When the reaction Si2H6(g) + H* → SiH3* + SiH4(g) (exchange with a surface group; the molecule's Si atom gives one of its own H atoms to the leaving group, and takes the surface's) at a surface Si atom on Si(001)-(2×1)-H surface, one C atom located just below the surface reaction site (2.36 nm² cell) is calculated with HSE06-D3(BJ)//r2SCAN+rVV10 (remark: not checked against measurements), the Ea (relative to the adsorbed state) is 1.92 eV, the saddle-point energy relative to the separated reactants is 1.44 eV, the reverse reaction barrier relative to the adsorbed product state is 1.93 eV and the energetic span of the reaction path, desorption included (largest rise from any state to a later one) is 1.92 eV.
We ran ωB97M-V//r2SCAN+rVV10 on the reaction O-H* + Hf(OtBu)4 → O-Hf(OtBu)3* + tBuOH (Hf(OtBu)4 = tetrakis(tert-butoxo)hafnium) on β-Si₃N₄(0001) surface terminated with 6.0 OH nm⁻² and 6.0 NH nm⁻² (1.50 nm² cell) (remark: r2SCAN+rVV10 missed its lab check on barriers; the slab has a lower form) and found that its activation energy Ea referenced to the adsorbed state is 0.35 eV and its ETS − E(separated reactants) is -0.84 eV.
When the etch step (*O)2SiF(OH) + HF(g) → (*O)2SiF2 + H2O(g) (HF replacing OH) on a-SiO₂, surface OH number density = 4.1 per nm² (at a site where one Si atom starts bonded to F at 1.59, O at 1.59, O at 1.61, O at 1.63 Å, 1.45 nm² cell) is calculated with HSE06-D3(BJ)//r2SCAN+rVV10 (remark: r2SCAN+rVV10 missed its lab check on barriers; one patch of a glass that a learned potential made; one site of one small amorphous model; the reference surface relaxed to a lower form; the surface is metastable, as it has a lower form), the activation energy Ea, referenced to the adsorbed state is 0.96 eV, the transition-state energy vs. reactants at infinite separation is 0.52 eV and the reverse barrier from an intermediate is 1.04 eV.
When the reaction Si2H6(g) → SiH3* + SiH3* (dissociative adsorption) at the two atoms of one dimer (bare Si and bare Si) on otherwise Br-covered Si(001)-2×1 (2.36 nm² cell) is calculated with RPBE//r2SCAN+rVV10 (remark: r2SCAN+rVV10 missed its lab check on barriers), the Ea (relative to the adsorbed state) is 0.89 eV, the saddle-point energy relative to the separated reactants is 1.15 eV, the ΔE‡_rev is 2.37 eV and the overall activation energy, largest rise from any state to a later one is 1.15 eV.
We ran HSE06-D3(BJ)//r2SCAN+rVV10 on the reaction Hf(NMe2)4 → Hf(NMe2)3* + NMe2* (with further changes of bonds; Hf(NMe2)4 = tetrakis(dimethylamido)hafnium) on hydroxylated (-111) surface of monoclinic HfO₂ with terminal and bridging OH coverages of 2.3 and 2.3 nm⁻², respectively (1.31 nm² cell) (remark: r2SCAN+rVV10 missed its lab check on barriers) and found that its activation energy Ea referenced to the adsorbed state is 0.80 eV and its ETS − E(separated reactants) is -2.35 eV.
When the reaction SiH4(g) → SiH3* + H* (dissociative adsorption; SiH3 goes to the P atom and H to the Ga atom) at the two atoms of one dimer (bare Ga and bare P) on clean GaP(001)-2×4 with mixed dimers (2.36 nm² cell) is calculated with ωB97M-V//r2SCAN+rVV10 (remark: r2SCAN+rVV10 missed its lab check on barriers), the Ea (relative to the adsorbed state) is 0.81 eV, the saddle-point energy relative to the separated reactants is 0.56 eV, the ΔE‡_rev is 1.46 eV and the overall activation energy, largest rise from any state to a later one is 0.81 eV.
We ran RPBE//r2SCAN+rVV10 on the reaction Ge (adatom) + Si (top layer) → Ge (top layer) + Si (adatom) (an adatom's exchange into the top layer) on clean strained Si(001)-(2×1), ε∥ = +3.0% (2.51 nm² cell) (remark: not checked against measurements; a bare dimer is flat rather than buckled in some state; on this stretched face a flat dimer may be lower) and found that its activation energy from the start of the reaction path is 1.39 eV and its overall activation energy, largest rise from any state to a later one is 1.52 eV.
When the reaction Cl* + H* → HCl(g) (recombinative desorption) at the two atoms of one dimer (Si-Cl and Si-H) on Si(001)-(2×1) with H on the surrounding sites and one Sn atom in the nearest non-bonded equivalent top-layer site (2.36 nm² cell) is calculated with HSE06-D3(BJ)//r2SCAN+rVV10 (remark: r2SCAN+rVV10 missed its lab check on barriers; no saddle was found), the activation energy Ea is 3.03 eV.